Simulation summary

Zr2CoNiSi2 [C2/m]
functional: optB86b-vdW
electronic density of states near the Fermi level (within about 0.2 eV): 0.609 states/eV per atom

Ag4CuIn [F-43m]
functional: LDA
volume: 17.5 A^3/atom